Relaxed structures from a DFT study of AlCpCl2 adsorbed on Al-terminated D023-ZrAl3(110)

They can include metastable forms and reference structures, such as a clean host or a free molecule. Learned potentials proposed many of the starting structures, and made any amorphous part.

A slab (Al67C5Cl2H5Zr18), relaxed in rev-vdW-DF2 with the first 48 atoms held:
97
Lattice="12.1265 0 0 -0.2084 12.1247 0 0 0 25" pbc="T T F"
Al 6.063 0 6
Al 0.993 1.01 6
Al 8.05 2.021 6
Al 2.979 3.031 6
Al 10.036 4.042 6
Al 4.966 5.052 6
Al -0.104 6.062 6
Al 6.952 7.073 6
Al 1.882 8.083 6
Al 8.938 9.094 6
Al 3.869 10.104 6
Al 10.925 11.114 6
Al 3.529 0.505 7.417
Zr 10.662 1.439 7.417
Zr 5.437 2.602 7.417
Al 0.444 3.537 7.417
Al 7.502 4.546 7.417
Zr 2.508 5.481 7.417
Zr 9.41 6.644 7.417
Al 4.416 7.579 7.417
Al 11.474 8.588 7.417
Zr 6.481 9.523 7.417
Zr 1.256 10.685 7.417
Al 8.389 11.62 7.417
Al 6.063 0 8.834
Al 0.993 1.01 8.834
Al 8.05 2.021 8.834
Al 2.979 3.031 8.834
Al 10.036 4.042 8.834
Al 4.966 5.052 8.834
Al -0.104 6.062 8.834
Al 6.952 7.073 8.834
Al 1.882 8.083 8.834
Al 8.938 9.094 8.834
Al 3.869 10.104 8.834
Al 10.925 11.114 8.834
Zr 3.451 0.581 10.25
Al 10.584 1.516 10.25
Al 5.515 2.525 10.25
Zr 0.522 3.46 10.25
Zr 7.423 4.623 10.25
Al 2.43 5.558 10.25
Al 9.488 6.567 10.25
Zr 4.495 7.502 10.25
Zr 11.396 8.665 10.25
Al 6.403 9.599 10.25
Al 1.334 10.608 10.25
Zr 8.467 11.543 10.25
Al 8.047 2.029 11.564
Al 10.038 4.047 11.601
Al 12.017 6.06 11.599
Al 1.874 8.086 11.563
Al 3.872 10.106 11.581
Al 5.853 12.121 11.58
Al 1.005 1.032 11.722
Al 2.958 3.019 11.722
Al 4.973 5.058 11.711
Al 6.949 7.053 11.703
Al 8.959 9.098 11.704
Al 10.917 11.106 11.713
Zr 10.642 1.452 13.043
Zr 5.433 2.582 13.04
Zr 2.494 5.501 13.042
Zr 6.493 9.511 13.025
Zr 1.275 10.69 13.04
Zr 9.408 6.645 13.132
Al 3.455 0.577 13.424
Al 0.46 3.521 13.437
Al 7.434 4.574 13.374
Al 4.501 7.507 13.411
Al 11.448 8.652 13.367
Al 8.462 11.537 13.416
Al 8.02 1.968 14.198
Al 1.936 8.115 14.198
Al 3.893 10.112 14.226
Al 5.847 12.1 14.224
Al 9.981 3.969 14.34
Al -0.032 6.121 14.337
Al 0.987 1.04 14.543
Al 2.95 3.037 14.542
Al 4.96 5.037 14.515
Al 10.938 11.116 14.521
Al 6.929 7.051 14.59
Al 8.962 9.114 14.584
Al 9.682 6.383 15.918
Cl 9.564 4.167 16.714
Cl 11.887 6.573 16.712
H 5.728 8.216 16.745
H 7.55 10.201 16.742
C 6.79 8.095 16.956
C 7.76 9.157 16.969
C 7.413 6.93 17.414
C 8.973 8.637 17.424
H 6.937 5.963 17.57
H 9.892 9.197 17.595
C 8.803 7.223 17.668
H 9.414 6.656 18.374

A slab (Al67C5Cl2H5Zr18), relaxed in rev-vdW-DF2 with the first 48 atoms held:
97
Lattice="12.1265 0 0 -0.2084 12.1247 0 0 0 25" pbc="T T F"
Al 6.063 0 6
Al 0.993 1.01 6
Al 8.05 2.021 6
Al 2.979 3.031 6
Al 10.036 4.042 6
Al 4.966 5.052 6
Al -0.104 6.062 6
Al 6.952 7.073 6
Al 1.882 8.083 6
Al 8.938 9.094 6
Al 3.869 10.104 6
Al 10.925 11.114 6
Al 3.529 0.505 7.417
Zr 10.662 1.439 7.417
Zr 5.437 2.602 7.417
Al 0.444 3.537 7.417
Al 7.502 4.546 7.417
Zr 2.508 5.481 7.417
Zr 9.41 6.644 7.417
Al 4.416 7.579 7.417
Al 11.474 8.588 7.417
Zr 6.481 9.523 7.417
Zr 1.256 10.685 7.417
Al 8.389 11.62 7.417
Al 6.063 0 8.834
Al 0.993 1.01 8.834
Al 8.05 2.021 8.834
Al 2.979 3.031 8.834
Al 10.036 4.042 8.834
Al 4.966 5.052 8.834
Al -0.104 6.062 8.834
Al 6.952 7.073 8.834
Al 1.882 8.083 8.834
Al 8.938 9.094 8.834
Al 3.869 10.104 8.834
Al 10.925 11.114 8.834
Zr 3.451 0.581 10.25
Al 10.584 1.516 10.25
Al 5.515 2.525 10.25
Zr 0.522 3.46 10.25
Zr 7.423 4.623 10.25
Al 2.43 5.558 10.25
Al 9.488 6.567 10.25
Zr 4.495 7.502 10.25
Zr 11.396 8.665 10.25
Al 6.403 9.599 10.25
Al 1.334 10.608 10.25
Zr 8.467 11.543 10.25
Al 6.067 0.001 11.584
Al 8.05 2.018 11.584
Al 10.042 4.041 11.588
Al -0.098 6.074 11.602
Al 1.871 8.077 11.603
Al 3.87 10.098 11.588
Al 0.989 1.004 11.681
Al 2.963 3.026 11.705
Al 4.972 5.069 11.705
Al 6.959 7.077 11.681
Al 8.961 9.113 11.719
Al 10.906 11.092 11.719
Zr 10.641 1.441 13.038
Zr 5.438 2.601 13.047
Zr 9.437 6.629 13.034
Zr 6.479 9.545 13.038
Zr 1.272 10.659 13.033
Zr 2.496 5.494 13.13
Al 11.449 8.613 13.348
Al 3.462 0.555 13.395
Al 0.514 3.446 13.383
Al 7.451 4.612 13.394
Al 4.509 7.511 13.384
Al 8.453 11.558 13.413
Al 6.06 0.012 14.238
Al 8.038 2.025 14.238
Al 10.031 4.032 14.238
Al 3.878 10.11 14.236
Al 12.002 6.032 14.324
Al 1.912 8.106 14.328
Al 0.959 0.96 14.447
Al 7.003 7.109 14.446
Al 8.978 9.106 14.531
Al 10.914 11.075 14.531
Al 3.017 2.964 14.575
Al 5.036 5.015 14.574
Al 2.583 5.413 15.935
H 10.82 7.379 16.529
H 0.591 9.292 16.52
C 11.864 7.23 16.798
C 0.75 8.249 16.791
Cl 2.452 3.178 16.866
Cl 4.821 5.572 16.865
C 0.294 6.059 17.309
C 1.929 7.704 17.298
H 11.903 5.117 17.484
H 2.868 8.229 17.464
C 1.69 6.308 17.598
H 2.252 5.757 18.356

A slab (Al67C5Cl2H5Zr18), relaxed in rev-vdW-DF2 with the first 48 atoms held:
97
Lattice="12.1265 0 0 -0.2084 12.1247 0 0 0 25" pbc="T T F"
Al 6.063 0 6
Al 0.993 1.01 6
Al 8.05 2.021 6
Al 2.979 3.031 6
Al 10.036 4.042 6
Al 4.966 5.052 6
Al -0.104 6.062 6
Al 6.952 7.073 6
Al 1.882 8.083 6
Al 8.938 9.094 6
Al 3.869 10.104 6
Al 10.925 11.114 6
Al 3.529 0.505 7.417
Zr 10.662 1.439 7.417
Zr 5.437 2.602 7.417
Al 0.444 3.537 7.417
Al 7.502 4.546 7.417
Zr 2.508 5.481 7.417
Zr 9.41 6.644 7.417
Al 4.416 7.579 7.417
Al 11.474 8.588 7.417
Zr 6.481 9.523 7.417
Zr 1.256 10.685 7.417
Al 8.389 11.62 7.417
Al 6.063 0 8.834
Al 0.993 1.01 8.834
Al 8.05 2.021 8.834
Al 2.979 3.031 8.834
Al 10.036 4.042 8.834
Al 4.966 5.052 8.834
Al -0.104 6.062 8.834
Al 6.952 7.073 8.834
Al 1.882 8.083 8.834
Al 8.938 9.094 8.834
Al 3.869 10.104 8.834
Al 10.925 11.114 8.834
Zr 3.451 0.581 10.25
Al 10.584 1.516 10.25
Al 5.515 2.525 10.25
Zr 0.522 3.46 10.25
Zr 7.423 4.623 10.25
Al 2.43 5.558 10.25
Al 9.488 6.567 10.25
Zr 4.495 7.502 10.25
Zr 11.396 8.665 10.25
Al 6.403 9.599 10.25
Al 1.334 10.608 10.25
Zr 8.467 11.543 10.25
Al 6.074 0.006 11.604
Al 8.043 2.01 11.601
Al 10.029 4.042 11.589
Al -0.104 6.065 11.584
Al 1.879 8.082 11.584
Al 3.867 10.11 11.586
Al 0.986 1.006 11.681
Al 2.974 3.014 11.705
Al 4.982 5.057 11.705
Al 6.956 7.079 11.681
Al 8.957 9.116 11.719
Al 10.902 11.095 11.719
Zr 10.634 1.454 13.034
Zr 2.507 5.482 13.047
Zr 9.431 6.642 13.039
Zr 6.465 9.548 13.032
Zr 1.258 10.664 13.038
Zr 5.449 2.59 13.13
Al 8.414 11.594 13.348
Al 3.438 0.572 13.384
Al 0.494 3.471 13.393
Al 7.431 4.638 13.383
Al 4.483 7.527 13.396
Al 11.41 8.65 13.413
Al 10.04 4.051 14.239
Al -0.092 6.058 14.239
Al 1.886 8.071 14.238
Al 3.858 10.097 14.234
Al 8.069 2.05 14.32
Al 5.824 12.101 14.332
Al 0.943 0.974 14.446
Al 6.987 7.124 14.447
Al 8.949 9.133 14.531
Al 10.886 11.101 14.531
Al 2.91 3.068 14.574
Al 4.93 5.119 14.575
Al 5.361 2.669 15.935
H 9.213 0.617 16.536
H 7.061 10.875 16.514
C 8.172 0.79 16.806
C 6.925 11.922 16.782
Cl 3.116 2.521 16.865
Cl 5.503 4.898 16.867
C 5.965 0.37 17.287
C 7.642 1.971 17.32
H 4.803 11.993 17.444
H 8.184 2.897 17.505
C 6.238 1.756 17.597
H 5.685 2.316 18.356

A slab (Al67C5Cl2H5Zr18), relaxed in rev-vdW-DF2 with the first 48 atoms held:
97
Lattice="12.1265 0 0 -0.2084 12.1247 0 0 0 25" pbc="T T F"
Al 6.063 0 6
Al 0.993 1.01 6
Al 8.05 2.021 6
Al 2.979 3.031 6
Al 10.036 4.042 6
Al 4.966 5.052 6
Al -0.104 6.062 6
Al 6.952 7.073 6
Al 1.882 8.083 6
Al 8.938 9.094 6
Al 3.869 10.104 6
Al 10.925 11.114 6
Al 3.529 0.505 7.417
Zr 10.662 1.439 7.417
Zr 5.437 2.602 7.417
Al 0.444 3.537 7.417
Al 7.502 4.546 7.417
Zr 2.508 5.481 7.417
Zr 9.41 6.644 7.417
Al 4.416 7.579 7.417
Al 11.474 8.588 7.417
Zr 6.481 9.523 7.417
Zr 1.256 10.685 7.417
Al 8.389 11.62 7.417
Al 6.063 0 8.834
Al 0.993 1.01 8.834
Al 8.05 2.021 8.834
Al 2.979 3.031 8.834
Al 10.036 4.042 8.834
Al 4.966 5.052 8.834
Al -0.104 6.062 8.834
Al 6.952 7.073 8.834
Al 1.882 8.083 8.834
Al 8.938 9.094 8.834
Al 3.869 10.104 8.834
Al 10.925 11.114 8.834
Zr 3.451 0.581 10.25
Al 10.584 1.516 10.25
Al 5.515 2.525 10.25
Zr 0.522 3.46 10.25
Zr 7.423 4.623 10.25
Al 2.43 5.558 10.25
Al 9.488 6.567 10.25
Zr 4.495 7.502 10.25
Zr 11.396 8.665 10.25
Al 6.403 9.599 10.25
Al 1.334 10.608 10.25
Zr 8.467 11.543 10.25
Al 6.064 0.003 11.586
Al 8.046 2.016 11.585
Al 10.042 4.041 11.578
Al -0.098 6.071 11.609
Al 1.873 8.079 11.569
Al 3.87 10.098 11.582
Al 0.988 1.003 11.675
Al 2.965 3.024 11.705
Al 4.981 5.067 11.71
Al 6.965 7.08 11.664
Al 8.965 9.111 11.725
Al 10.906 11.093 11.723
Zr 10.636 1.445 13.035
Zr 9.434 6.625 13.042
Zr 6.48 9.548 13.03
Zr 1.269 10.659 13.046
Zr 5.434 2.608 13.063
Zr 2.514 5.494 13.109
Al 3.456 0.562 13.401
Al 0.496 3.474 13.355
Al 7.424 4.624 13.407
Al 4.523 7.513 13.369
Al 11.44 8.613 13.426
Al 8.451 11.559 13.411
Al 6.06 0.011 14.24
Al 8.036 2.024 14.238
Al 10.008 4.027 14.22
Al 1.933 8.107 14.208
Al 3.886 10.112 14.23
Al 0.946 0.976 14.436
Al 11.979 6.041 14.359
Al 6.988 7.113 14.42
Al 8.965 9.101 14.543
Al 10.908 11.089 14.541
Al 3.003 2.98 14.575
Al 4.988 5.021 14.622
Al 2.312 5.4 15.904
Cl 2.326 3.092 16.822
Cl 0.242 5.961 16.792
H 6.88 6.048 16.858
C 5.81 6.242 16.975
H 5.694 8.484 17.004
C 5.196 7.525 17.135
C 4.843 5.243 17.186
H 5.037 4.183 17.342
C 3.58 5.915 17.493
C 3.868 7.334 17.47
H 3.141 8.119 17.675
H 2.911 5.491 18.253

A slab (Al67C5Cl2H5Zr18), relaxed in rev-vdW-DF2 with the first 48 atoms held:
97
Lattice="12.1265 0 0 -0.2084 12.1247 0 0 0 25" pbc="T T F"
Al 6.063 0 6
Al 0.993 1.01 6
Al 8.05 2.021 6
Al 2.979 3.031 6
Al 10.036 4.042 6
Al 4.966 5.052 6
Al -0.104 6.062 6
Al 6.952 7.073 6
Al 1.882 8.083 6
Al 8.938 9.094 6
Al 3.869 10.104 6
Al 10.925 11.114 6
Al 3.529 0.505 7.417
Zr 10.662 1.439 7.417
Zr 5.437 2.602 7.417
Al 0.444 3.537 7.417
Al 7.502 4.546 7.417
Zr 2.508 5.481 7.417
Zr 9.41 6.644 7.417
Al 4.416 7.579 7.417
Al 11.474 8.588 7.417
Zr 6.481 9.523 7.417
Zr 1.256 10.685 7.417
Al 8.389 11.62 7.417
Al 6.063 0 8.834
Al 0.993 1.01 8.834
Al 8.05 2.021 8.834
Al 2.979 3.031 8.834
Al 10.036 4.042 8.834
Al 4.966 5.052 8.834
Al -0.104 6.062 8.834
Al 6.952 7.073 8.834
Al 1.882 8.083 8.834
Al 8.938 9.094 8.834
Al 3.869 10.104 8.834
Al 10.925 11.114 8.834
Zr 3.451 0.581 10.25
Al 10.584 1.516 10.25
Al 5.515 2.525 10.25
Zr 0.522 3.46 10.25
Zr 7.423 4.623 10.25
Al 2.43 5.558 10.25
Al 9.488 6.567 10.25
Zr 4.495 7.502 10.25
Zr 11.396 8.665 10.25
Al 6.403 9.599 10.25
Al 1.334 10.608 10.25
Zr 8.467 11.543 10.25
Al 8.046 2.03 11.548
Al 10.042 4.045 11.603
Al 12.018 6.061 11.601
Al 1.88 8.083 11.556
Al 3.874 10.108 11.582
Al 5.853 12.122 11.586
Al 1.008 1.033 11.72
Al 2.958 3.02 11.72
Al 4.972 5.062 11.704
Al 6.949 7.056 11.714
Al 8.957 9.096 11.713
Al 10.923 11.116 11.694
Zr 10.644 1.46 13.044
Zr 5.432 2.586 13.034
Zr 2.5 5.501 13.036
Zr 1.276 10.686 13.037
Zr 9.423 6.619 13.116
Zr 6.491 9.515 13.058
Al 3.459 0.574 13.421
Al 0.467 3.517 13.439
Al 7.424 4.583 13.371
Al 4.479 7.52 13.386
Al 11.416 8.659 13.375
Al 8.475 11.538 13.444
Al 8.021 1.993 14.174
Al 1.931 8.112 14.188
Al 3.89 10.114 14.233
Al 5.854 12.117 14.238
Al 9.983 4.006 14.34
Al -0.023 6.109 14.339
Al 0.996 1.038 14.541
Al 2.955 3.037 14.541
Al 4.96 5.054 14.505
Al 6.914 7.064 14.514
Al 10.961 11.142 14.481
Al 8.904 9.099 14.635
Al 9.716 6.634 15.939
Cl 11.995 6.596 16.663
H 8.85 2.208 16.764
C 8.728 3.271 16.977
H 6.5 3.511 17.022
Cl 9.238 8.763 16.957
C 7.485 3.953 17.164
C 9.776 4.16 17.216
H 10.836 3.916 17.278
C 7.753 5.256 17.544
C 9.191 5.455 17.559
H 7.018 6.019 17.799
H 9.662 6.089 18.319
